Ti3Zn2Al (Cmmm, #65) by PBEsol → volume 15.1 Å³ per atom
ordered In0.6Al0.4As0.2Sb0.8 (R3m, #160) by r2SCAN → volume 31.4 Å³ per atom
LiAg2Cu2 (Cmcm) by PBEsol → volume 13.9 Å³ per atom
V2CuAl (P4/mmm) by PET-OMat-S (machine-learned potential) → volume 13.2 Å³ per atom
ZrOsIrAl (F-43m, #216) by r2SCAN → volume 15.6 Å³ per atom
NaBiTe2 (R3m) by r2SCAN → volume 33.8 Å³ per atom
ordered In0.2Ga0.8P0.6As0.4 (R3m, #160) by LDA → volume 21.7 Å³ per atom
Ti2Ge5C7 (R3m, #160), +1.2% (0001) biaxial strain by PET-OMat-S (machine-learned potential) → volume 12.8 Å³ per atom